DFT results

Compound	Space group	Case	Method	Remark	Result
C2H4Sb4	Cc	at 1.5 GPa	revM06	-	calculated direct gap Eg,dir 2.340 eV
As2TeSeBr2	Cm	-	r2SCAN+D3(BJ)	doubtful: it includes the strain energy of another functional's geometry	total energy with respect to the Pm configuration with 46% unlike-atom pairs 115.9 meV atom⁻¹
Lu3TiO	Pm-3m	-	DFT (PBEsol)	-	ρ_calc 10.06 g/cm^3; average distance from each atom to its closest neighbor 2.489 Å; a-axis length 4.598 Å; average distance from the Lu site to its 2 nearest neighbors 2.299 Å
TiBi2FeO6	R-3	+3% biaxial strain in the (0001) plane, other dimensions held	LDA+U	-	magnetic moment per atom 0.40 μB per atom
ScNbRuIn	P4mm	+1.6% uniaxial strain along [100], other dimensions held	DFT (PBEsol)	-	mean density of states in a window of roughly ±0.2 eV centred on EF 0.804 states/eV per atom; ⟨vF⟩ 2.384 10⁵ m/s; strain-induced change in total energy 3.320 meV atom⁻¹; stress along the uniaxial loading direction (positive for tension) 3.843 GPa
Mn2Ag2AsS6	C2	-	r2SCAN meta-GGA	doubtful: the cells may differ in a second way, such as a distortion that only some of them made, so their differences needn't come from the stated change	magnetic moment per atom 0.64 μB per atom
stannite Cu2ZnSiTe4	-	+1.5% uniaxial strain along [110]	PET-MAD-S 1.6 (machine-learned potential)	-	volume per atom 26.8 A^3/atom
MoMnIr2	P4/mmm	-	DFT (PBEsol)	-	polycrystalline longitudinal sound velocity 5.962 km s⁻¹; polycrystalline transverse sound velocity 3.487 km s⁻¹; Debye characteristic temperature from elastic data 482.4 K
Hf2WCo3AlGe2	Pm	on the lattice of Ti2WCo3AlGe2	HSE06 hybrid DFT	-	mean density of states in a window of roughly ±0.2 eV centred on EF 0.195 states/eV per atom
Nb7W6O30	P3	-	BLYP	-	mean density of states in a window of roughly ±0.4 eV centred on EF 0.503 states/eV per atom
Sc3Pd2Cu	P-3m1	on the lattice of Sc3Au2Cu	r2SCAN meta-GGA	-	bulk modulus 86 GPa
Pd3Cd	P63/mmc	-	r2SCAN meta-GGA	-	mean density of states in a window of roughly ±0.2 eV centred on EF 0.892 states/eV per atom
NaRuS2	P-3m1	-	DFT-LDA	-	Debye characteristic temperature from elastic data 340.9 K
Mn3N	P-6m2	-	DFT (PBEsol)	-	mean density of states in a window of roughly ±0.2 eV centred on EF 0.675 states/eV per atom; ⟨vF⟩ 3.350 10⁵ m/s; modulus of rigidity (Hill average) 214.4 GPa; Hill-averaged Young's modulus 531.8 GPa; elastic constant C11 619.4 GPa; elastic constant C12 191.4 GPa
C6H12N2PdS4	P-1	at 1.5 GPa	DD-r2SCANH	-	calculated Eg 4.28 eV
BiSbTe3	-	nanosheet, +4% uniaxial strain along a shortest lattice vector, other dimensions held	DFT (PBEsol)	-	average distance from each atom to its closest neighbor 3.022 Å; height difference Δz between the highest and lowest atoms 7.285 Å; shortest Te nearest-neighbour distance 2.928 Å; longest Te–X distance (X = first-shell neighbor) 3.213 Å
TaPt2Se3Te3	Cm	at 8 GPa	optB88-vdW	-	mean density of states in a window of roughly ±0.2 eV centred on EF 0.477 states/eV per atom
LiMnAsO	Pmma	-	DFT-LDA	doubtful: it includes the strain energy of another functional's geometry	heat of formation -1.21 eV atom⁻¹
La2IrO5	I4/m	+1.6% biaxial strain in the (100) plane	OFR2	-	mean density of states in a window of roughly ±0.4 eV centred on EF 0.628 states/eV per atom
Sn3S2Te4	P3m1	+3% uniaxial strain along [11-20]	rev-vdW-DF2	-	mean density of states in a window of roughly ±0.2 eV centred on EF 0.435 states/eV per atom; stress along the uniaxial loading direction (positive for tension) 0.867 GPa
Pb3Te2Br2	C2/m	-0.75% biaxial strain in the (001) plane	r2SCAN meta-GGA	-	photon energy at which the absorption coefficient reaches 10 μm⁻¹ 2.049 eV; optical reflectivity at a wavelength of 589 nm 39.52 %; refractive index at a wavelength of 589 nm 4.308; k at 589 nm 0.562; refractive index at a wavelength of 193 nm 0.908; k at 193 nm 1.219
CsZnCoH6	P312	-	DFT-LDA	-	electron effective mass 0.80 m0
SrRh6Sn3P	P-6m2	-	PET-OMAD-S (machine-learned potential)	-	modulus of rigidity (Hill average) 64.16 GPa; Hill-averaged Young's modulus 168.9 GPa; elastic constant C11 229.2 GPa; elastic constant C12 115.1 GPa; elastic constant C13 119.3 GPa; elastic constant C33 211.4 GPa
ordered Ag2GeS2Te0.5Se0.5	Cm	-	AM05	-	electron effective mass 0.09 m0